{"formula": "tantalum oxide (Ta2O5)", "sg": "Cmmm, #65", "case": "relaxed from P2/m", "xc": "DFT (PBEsol)", "remark": "without LO-TO splitting", "highest phonon wavenumber at q = 0 (without LO–TO splitting) [1/cm]": 855}
{"formula": "PdAs2", "sg": "I4/mmm", "case": "+1.2% biaxial strain in the (001) plane", "xc": "PBE+D3(BJ)", "remark": "without LO-TO splitting", "highest phonon wavenumber at q = 0 (without LO–TO splitting) [1/cm]": 165}
{"formula": "manganese indium boride (Mn2InB2)", "sg": "Cmmm, #65", "xc": "SevenNet-l3i5 (machine-learned potential)", "remark": "without LO-TO splitting", "highest phonon wavenumber at q = 0 (without LO–TO splitting) [1/cm]": 889}
{"formula": "Cd2Hg2SeTe3", "sg": "Pmm2, #25", "xc": "SevenNet-0 (machine-learned potential)", "remark": "without LO-TO splitting", "highest phonon wavenumber at q = 0 (without LO–TO splitting) [1/cm]": 149}